SnSSe (S/Sn/Se, bottom to top) atop monolayer HfSe2, AbC BaC stacking, site letters run upward, cations lowercase and anions uppercase, layers constrained to equal in-plane lattice constants; rev-vdW-DF2 (remark: not checked against measurements); electrostatic potential of the top vacuum region relative to the bottom one: 168.6 mV; rigid-layer shear (C) mode frequency: 13.4 cm-1; rigid-layer breathing mode frequency: 28.4 cm-1
SnSSe(Se-Sn-S)/ZrSe2 in AbC CbA stacking, SnSSe on top and its atoms listed from the bottom, site letters run upward, cations lowercase and anions uppercase, layers constrained to equal in-plane lattice constants; optB86b-vdW (remark: not checked against measurements); electrostatic potential of the top vacuum region relative to the bottom one: -241.5 mV
an antiparallel bilayer of GaSe-type AlSe on SnS2 in AbC CbbC stacking, sites lettered from the bottom, anions in capitals, strained to a common lattice; rev-vdW-DF2 (remark: not checked against measurements); electrostatic potential of the top vacuum region relative to the bottom one: 53.2 mV
an antiparallel bilayer of GaSe-type InS on SnSe2 in AbC CbbC stacking, sites lettered from the bottom, anions in capitals, strained to a common lattice; optB86b-vdW (remark: not checked against measurements); electrostatic potential of the top vacuum region relative to the bottom one: 25.2 mV
a bilayer of α-In2Se3-type Ga2Te3 (fourfold side down) on α-In2Se3-type Ga2Te3 (fourfold side up) in AcBbA BcCaB stacking, sites lettered from the bottom, anions in capitals; HSE06-D3(BJ) on r2SCAN+rVV10 geometries (remark: not checked against measurements; a layer's own planes slip at some shifts, so it may keep its form only by symmetry); electrostatic potential of the top vacuum region relative to the bottom one: -34.8 mV
bilayer of GaSe-type GaInS2 (S-In-Ga-S from the bottom) on PtSe2 in AbC AbbA stacking, site letters run upward, cations lowercase and anions uppercase, layers constrained to equal in-plane lattice constants; optB86b-vdW (remark: not checked against measurements); electrostatic potential of the top vacuum region relative to the bottom one: 421.2 mV; rigid-layer shear (C) mode frequency: 16.5 cm-1; rigid-layer breathing mode frequency: 24.2 cm-1
bilayer of GaSe-type Ga2SSe (Se-Ga-Ga-S from the bottom) on HfS2 in AbC CbbC stacking, site letters run upward, cations lowercase and anions uppercase, layers constrained to equal in-plane lattice constants; rev-vdW-DF2 (remark: not checked against measurements); electrostatic potential of the top vacuum region relative to the bottom one: -111.9 mV
SnSSe (Se/Sn/S, bottom to top) atop monolayer SnS2, AbC CaB stacking, site letters run upward, cations lowercase and anions uppercase, layers constrained to equal in-plane lattice constants; optB86b-vdW (remark: not checked against measurements); electrostatic potential of the top vacuum region relative to the bottom one: -343.4 mV
bilayer of GaSe-type Ga2SSe (Se-Ga-Ga-S from the bottom) on PtSe2 in AbC BaaB stacking, site letters run upward, cations lowercase and anions uppercase, layers constrained to equal in-plane lattice constants; optB86b-vdW (remark: not checked against measurements); electrostatic potential of the top vacuum region relative to the bottom one: -141.6 mV; rigid-layer shear (C) mode frequency: 15.1 cm-1; rigid-layer breathing mode frequency: 26.3 cm-1
a 4-layer stack of GaS in AbbA CaaC AbbA BccB stacking, sites lettered from the bottom, anions in capitals; HSE06-D3(BJ) on r2SCAN+rVV10 geometries (remark: not checked against measurements); electrostatic potential of the top vacuum region relative to the bottom one: -6.9 mV; P_2D (out of plane, positive upward): -0.061 pC/m
bilayer of boron phosphide on MoSSe (Se-Mo-S from the bottom) in AbA Cb stacking, site letters run upward, cations lowercase and anions uppercase, layers constrained to equal in-plane lattice constants; rev-vdW-DF2 (remark: not checked against measurements); electrostatic potential of the top vacuum region relative to the bottom one: -438.8 mV; rigid-layer shear (C) mode frequency: 30.3 cm-1; rigid-layer breathing mode frequency: 59.1 cm-1
bilayer of SnSSe (S-Sn-Se from the bottom) in AbC AbC stacking, site order: bottom to top, uppercase = anion; r2SCAN+rVV10 (remark: not checked against measurements); electrostatic potential of the top vacuum region relative to the bottom one: 525.7 mV; interlayer electron transfer (bottom to top): 2.64 ×10¹² cm⁻²
an antiparallel bilayer of GaSe-type AlSe on HfSe2 in AbC AccA stacking, sites lettered from the bottom, anions in capitals, strained to a common lattice; HSE06-D3(BJ) on r2SCAN+rVV10 geometries (remark: not checked against measurements); electrostatic potential of the top vacuum region relative to the bottom one: 43.3 mV
AbC AbC-stacked parallel bilayer of CdI2-structured ZnBr2 on HfSe2, site letters run upward, cations lowercase and anions uppercase, layers constrained to equal in-plane lattice constants; HSE06-D3(BJ) on r2SCAN+rVV10 geometries (remark: not checked against measurements); electrostatic potential of the top vacuum region relative to the bottom one: 72.3 mV
bilayer of MoSiGeN4 (N-Ge-N-Mo-N-Si-N from the bottom) on WSi2N4 in AbBcBbA BaAcAaB stacking, site letters run upward, cations lowercase and anions uppercase, layers constrained to equal in-plane lattice constants; HSE06-D3(BJ) on r2SCAN+rVV10 geometries (remark: not checked against measurements); electrostatic potential of the top vacuum region relative to the bottom one: 653.9 mV
monolayer PtSSe on monolayer HfS2, S-Pt-Se from the bottom, in the stacking halfway between AbC AcB and AbC BaC, site letters run upward, cations lowercase and anions uppercase, layers constrained to equal in-plane lattice constants; optB86b-vdW (remark: not checked against measurements); electrostatic potential of the top vacuum region relative to the bottom one: 625.8 mV
a bilayer of GaSe-type Ga2SeTe (Se-Ga-Ga-Te from the bottom) midway between AbbA BaaB and AbbA CbbC stacking, sites lettered from the bottom, anions in capitals; optB86b-vdW (remark: not checked against measurements); electrostatic potential of the top vacuum region relative to the bottom one: 664.9 mV